Computed values

Formula, Case, Functional, Remark, Result
"InGaZnO4 (amorphous, low density, 5.53 g/cm³)", "In atom (bonded to 5 O at 2.05 to 2.22 Å), defect-free, quenched sample 3", HSE06 on r²SCAN geometries, "such values missed their lab check, which had only other elements; a learned potential made the glass", ¹¹⁵In nuclear quadrupole coupling constant (C_Q) 157 MHz
amorphous In-Ga-Zn oxide (In:Ga:Zn = 4:2:3), "In atom (neighbours O at 2.06, 2.12, 2.14, 2.14 and 2.17 Å; nearest metal Ga at 2.87 Å; 2.61 Å from the defect) at interstitial H (charge +1; as a hydroxyl; nearest metals Zn at 2.5 Å, In at 2.6 Å, In at 2.9 Å, In at 3.1 Å and Ga at 3.2 Å)", LAK on r²SCAN geometries, "such values missed their lab check, which had only other elements; a learned potential made the glass", ¹¹⁵In nuclear quadrupole coupling constant (C_Q) 270 MHz; asymmetry ηQ of the quadrupole coupling tensor 0.54
amorphous oxide with a metal composition of In:Ga:Zn = 4:1:1, "In atom (bonded to 6 O at 2.09 to 2.40 Å), defect-free, quenched sample 4", LAK on r²SCAN geometries, "such values missed their lab check, which had only other elements; a learned potential made the glass", ¹¹⁵In nuclear quadrupole coupling constant (C_Q) -211 MHz
amorphous oxide with a metal composition of In:Ga:Zn = 10:1:1, "In atom (bonded to 6 O; 3.76 Å from the defect) at an O vacancy (charge +2; the missing O was bonded to 3 In and 1 Zn; nearest metals In at 2.5 Å, In at 2.5 Å, In at 2.6 Å, Zn at 2.7 Å and In at 3.3 Å)", HSE06 on r²SCAN geometries, "such values missed their lab check, which had only other elements; a learned potential made the glass", ¹¹⁵In nuclear quadrupole coupling constant (C_Q) -247 MHz
amorphous In-Ga-Zn oxide (In:Ga:Zn = 5:1:3), "In atom (bonded to 6 O at 2.17 to 2.34 Å), defect-free, quenched sample 4", HSE06 on r²SCAN geometries, "such values missed their lab check, which had only other elements; a learned potential made the glass", ¹¹⁵In nuclear quadrupole coupling constant (C_Q) 109 MHz
a-In2O3, "In atom (bonded to 4 O; to 5 O without the defect; 2.48 Å from the defect) at an O vacancy (charge 0; the missing O was bonded to 3 In; nearest metals In at 1.8 Å, In at 1.8 Å, In at 2.5 Å, In at 3.4 Å and In at 3.7 Å)", r2SCAN, "such values missed their lab check, which had only other elements; a learned potential made the glass", ¹¹⁵In nuclear quadrupole coupling constant (C_Q) 345 MHz; asymmetry ηQ of the quadrupole coupling tensor 0.59
amorphous In-Ga-Zn oxide (In:Ga:Zn = 3:1:2), "In atom (bonded to 5 O; 2.76 Å from the defect) at an O vacancy holding one H (charge -1; as H on metal; the missing O was bonded to 3 In and 1 Zn; nearest metals Zn at 1.7 Å, In at 2.1 Å, In at 2.4 Å, In at 2.5 Å and In at 3.5 Å)", r2SCAN, "such values missed their lab check, which had only other elements; a learned potential made the glass; it may ionize in a larger cell; metals trap two of the electrons, and in HSE06 such forms are almost never as stable as charge +1", ¹¹⁵In nuclear quadrupole coupling constant (C_Q) -236 MHz; asymmetry ηQ of the quadrupole coupling tensor 0.20
amorphous In-Ga oxide (In:Ga = 1:2), "In atom (with a share of the trapped electrons; neighbours O at 2.21, 2.28, 2.32 and 2.48 Å; nearest metal Ga at 2.95 Å; 1.77 Å from the defect) at an O vacancy (charge 0; the missing O was bonded to 2 In and 2 Ga; nearest metals Ga at 1.8 Å, In at 1.8 Å, Ga at 2.2 Å, In at 2.8 Å and Ga at 3.5 Å)", LAK on r²SCAN geometries, "such values missed their lab check, which had only other elements; a learned potential made the glass; includes a lasting rearrangement of the glass; the sign means little, as η is near 1", ¹¹⁵In nuclear quadrupole coupling constant (C_Q) -113 MHz; asymmetry ηQ of the quadrupole coupling tensor 0.76
amorphous oxide with a metal composition of In:Ga:Zn = 5:1:6, "In atom (bonded to 5 O and 1 H; to 5 O without the defect; 1.90 Å from the defect) at interstitial H (charge -1; as H on metal; nearest metals In at 1.9 Å, In at 1.9 Å, In at 2.8 Å, Zn at 3.0 Å and Zn at 3.2 Å)", r2SCAN, "such values missed their lab check, which had only other elements; a learned potential made the glass; usually not the lowest form at this charge; the sign means little, as η is near 1", ¹¹⁵In nuclear quadrupole coupling constant (C_Q) -94 MHz; asymmetry ηQ of the quadrupole coupling tensor 0.97
a-InZnO (In:Zn = 5:1), "In atom (bonded to 5 O; to 6 O without the defect; 2.75 Å from the defect) at interstitial H (charge +1; as a hydroxyl; nearest metals Zn at 2.2 Å, In at 2.5 Å, In at 2.5 Å, Zn at 2.7 Å and In at 2.8 Å)", HSE06 on r²SCAN geometries, "such values missed their lab check, which had only other elements; a learned potential made the glass", ¹¹⁵In nuclear quadrupole coupling constant (C_Q) 268 MHz
amorphous In-Zn oxide (In:Zn = 1:1), "In atom (bonded to 6 O; 3.55 Å from the defect) at an O vacancy (charge +2; the missing O was bonded to 4 In; nearest metals In at 1.8 Å, In at 2.3 Å, In at 2.7 Å, In at 2.7 Å and In at 3.4 Å)", r2SCAN, "such values missed their lab check, which had only other elements; a learned potential made the glass; the structure isn't a minimum in HSE06; includes a lasting rearrangement of the glass", ¹¹⁵In nuclear quadrupole coupling constant (C_Q) 214 MHz; asymmetry ηQ of the quadrupole coupling tensor 0.82
a-InZnO (In:Zn = 2:1), "In atom (bonded to 5 O; 3.06 Å from the defect) at interstitial H (charge +1; as a hydroxyl; nearest metals In at 2.6 Å, Zn at 2.6 Å, In at 2.7 Å, In at 3.1 Å and In at 3.2 Å)", HSE06 on r²SCAN geometries, "such values missed their lab check, which had only other elements; a learned potential made the glass; includes a lasting rearrangement of the glass", ¹¹⁵In nuclear quadrupole coupling constant (C_Q) 276 MHz
amorphous oxide with a metal composition of In:Ga:Zn = 2:2:1, "In atom (bonded to 5 O at 2.04 to 2.32 Å), defect-free, quenched sample 6", r²SCAN with semicore states, "such values missed their lab check, which had only other elements; a learned potential made the glass", ¹¹⁵In nuclear quadrupole coupling constant (C_Q) -171 MHz
amorphous oxide with a metal composition of In:Ga:Zn = 2:3:1, "In atom (bonded to 6 O; 3.02 Å from the defect) at interstitial H (charge -1; as H on metal; nearest metals Ga at 1.6 Å, Zn at 1.7 Å, Ga at 2.5 Å, Ga at 3.0 Å and In at 3.0 Å)", LAK on r²SCAN geometries, "such values missed their lab check, which had only other elements; a learned potential made the glass; usually not the lowest form at this charge; includes a lasting rearrangement of the glass", ¹¹⁵In nuclear quadrupole coupling constant (C_Q) -151 MHz
amorphous oxide with a metal composition of In:Ga:Zn = 3:1:1, "In atom (bonded to 6 O at 2.12 to 2.32 Å), defect-free, quenched sample 2", r2SCAN, "such values missed their lab check, which had only other elements; a learned potential made the glass", ¹¹⁵In nuclear quadrupole coupling constant (C_Q) -199 MHz; asymmetry ηQ of the quadrupole coupling tensor 0.72
a-InGaO (In:Ga = 3:1), "In atom (bonded to 6 O; 3.76 Å from the defect) at an O vacancy holding two H (charge +2; as one H on metal and a hydroxyl; the missing O was bonded to 3 In; nearest metals In at 1.8 Å, In at 2.2 Å, In at 2.3 Å, In at 3.7 Å and In at 3.7 Å)", r2SCAN, "such values missed their lab check, which had only other elements; a learned potential made the glass", ¹¹⁵In nuclear quadrupole coupling constant (C_Q) 189 MHz; asymmetry ηQ of the quadrupole coupling tensor 0.55
amorphous oxide with a metal composition of In:Ga:Zn = 2:1:1, "In atom (neighbours O at 2.07, 2.09, 2.12, 2.15, 2.33 and 2.39 Å; nearest metal In at 3.33 Å; 2.85 Å from the defect) at interstitial H (charge +1; as a hydroxyl; nearest metals In at 2.6 Å, In at 2.8 Å, In at 2.8 Å, In at 3.0 Å and Ga at 3.1 Å)", LAK on r²SCAN geometries, "such values missed their lab check, which had only other elements; a learned potential made the glass", ¹¹⁵In nuclear quadrupole coupling constant (C_Q) 292 MHz; asymmetry ηQ of the quadrupole coupling tensor 0.12
amorphous oxide with a metal composition of In:Ga:Zn = 2:1:2, "In atom (bonded to 5 O and 1 H; to 6 O without the defect; 2.15 Å from the defect) at an O vacancy holding two H (charge +2; as one H on metal and a hydroxyl; the missing O was bonded to 2 In, 1 Ga and 1 Zn; nearest metals Zn at 1.9 Å, In at 2.2 Å, Ga at 2.4 Å, In at 2.6 Å and Zn at 3.2 Å)", HSE06 on r²SCAN geometries, "such values missed their lab check, which had only other elements; a learned potential made the glass", ¹¹⁵In nuclear quadrupole coupling constant (C_Q) 228 MHz
amorphous oxide with a metal composition of In:Ga:Zn = 1:2:1, "In atom (bonded to 6 O at 2.11 to 2.37 Å), defect-free, quenched sample 4", LAK on r²SCAN geometries, "such values missed their lab check, which had only other elements; a learned potential made the glass", ¹¹⁵In nuclear quadrupole coupling constant (C_Q) 119 MHz
a-InGaO (In:Ga = 2:1), "In atom (bonded to 5 O; to 6 O without the defect; 3.30 Å from the defect) at interstitial H (charge +1; as a hydroxyl; nearest metals Ga at 2.3 Å, Ga at 2.5 Å, In at 2.7 Å, In at 3.1 Å and In at 3.3 Å)", HSE06 on r²SCAN geometries, "such values missed their lab check, which had only other elements; a learned potential made the glass; includes a lasting rearrangement of the glass", ¹¹⁵In nuclear quadrupole coupling constant (C_Q) 239 MHz
a-InGaO (In:Ga = 1:1), "In atom (bonded to 5 O at 2.04 to 2.16 Å) (the higher in coupling of 2 such), defect-free, quenched sample 4", r2SCAN, "such values missed their lab check, which had only other elements; a learned potential made the glass", ¹¹⁵In nuclear quadrupole coupling constant (C_Q) 182 MHz; asymmetry ηQ of the quadrupole coupling tensor 0.33